Computed values

- In2Al4TeSe3S2, free-standing 2D crystal: PBEsol (remark: doubtful: the cell and its end members may not have kept one structure) mixing enthalpy ΔH_mix with respect to In6TeSe3S2 and Al6TeSe3S2 in the same 2D structure -16.11 meV per atom